DFT results

Within r2SCAN+rVV10, Bi2AgSc (P4/nmm) is found to have a closest Ag–Bi contact distance of 2.95 Å, a shortest Bi–Bi bond length of 3.10 Å and a closest Sc–Bi contact distance of 3.17 Å.
Within r2SCAN+U, Li3Fe2Cl8 (C2/m) is found to have a closest Fe–Cl contact distance of 2.26 Å and a closest Li–Cl contact distance of 2.53 Å.
Within r2SCAN, RuMg4Y9 (P63/mmc) is found to have a closest Y–Ru contact distance of 2.79 Å, a shortest Mg–Mg bond length of 3.04 Å and a closest Y–Mg contact distance of 3.30 Å.
Within r2SCAN, Cr2Pd8As (Immm) is found to have a closest Pd–As contact distance of 2.37 Å, a shortest Pd–Pd bond length of 2.69 Å and a closest Cr–Pd contact distance of 2.70 Å.
Within r2SCAN+rVV10, Ce2Sb (I4/mmm) is found to have a shortest Ce–Ce bond length of 3.17 Å and a closest Ce–Sb contact distance of 3.27 Å.
Cs3SbF8 (P63mc) was studied in r2SCAN, where its closest Sb–F contact distance equals 1.96 Å and its closest Cs–F contact distance equals 3.00 Å.
Dy2Fe3Si5 (P4/mnc) was studied in r2SCAN, where its closest Fe–Si contact distance equals 2.30 Å and its closest Dy–Si contact distance equals 2.74 Å.
PuPb2CsO6 (R3) was studied in r2SCAN+U, where its closest Pu–O contact distance equals 2.01 Å, its closest Pb–O contact distance equals 2.26 Å and its closest Cs–O contact distance equals 2.97 Å.